bare (1-102) surface of α-Al2O3, ordered monolayer of the phosphonic acid C18H39O3P (R-PO(OH)2 → RPO3H* + H*, R = octadecyl, H* on a surface anion) | r2SCAN+rVV10 on rev-vdW-DF2 geometries (remark: this kind of calculation missed its lab check; at one density or more, protons moved, so the layer isn't quite the equation's product) | most favorable packing density by energy per molecule (2.74 or 4.11): 4.11 molecules/nm²
clean AlN(10-10), ordered monolayer of the phosphonic acid C12H27O3P (R-PO(OH)2 → RPO3H* + H*, R = dodecyl, H* on a surface anion) | BEEF-vdW on rev-vdW-DF2 geometries (remark: this kind of calculation missed its lab check; at one density or more, protons moved, so the layer isn't quite the equation's product; at one density or more, the molecules pull a cation off the surface, and may etch it) | grafting density σ with minimum energy per molecule (σ = 2.59, 3.24 or 4.32): 3.24 molecules/nm²